Computed values

At the HSE06 level, Mg3Al3N5 (space group P21/c) shows an average volume per atom of 11.2 Å3/atom. At the r2SCAN level, ordered In<sub>0.5</sub>Ga<sub>0.5</sub>O (space group No. 139) shows a ρ<sub>calc</sub> of 6.56 g/cc, an E<sub>hull</sub> (compound itself excluded from the hull) of 161 meV/atom and an energy of cohesion of 4.26 eV per atom. According to r2SCAN, MgZrFe4 (space group F-43m) has a net spin moment of 1.32 Bohr magnetons per atom. At the r2SCAN level, Tl<sub>4</sub>O(CO<sub>3</sub>) (space group No. 11) shows a ρ<sub>calc</sub> of 7.99 g/cc, an E<sub>hull</sub> (compound itself excluded from the hull) of 35 meV/atom and an energy of cohesion of 4.04 eV per atom.